Simulation summary

Pb5STe4 [C2/m], (010) surface, 4.5 Å film; HSEsol+SOC; calculated smallest direct gap: 1.370 eV
NaAcPo2 [R-3m]; PET-MAD-S 1.6 (machine-learned potential); volume: 38 Å³ per atom
D019 Ti3Sn [P63/mmc], In at the Sn position (In_Sn), 1/6 substitution; WC (remark: doubtful: it includes the strain energy of another functional's geometry); substitution energy: 0.6 eV
Zr2Co2Sn [Cmmm], (110)-oriented surface, d_slab = 14.9 Å; r2SCAN+rVV10; surface energy: 2.1 J/m²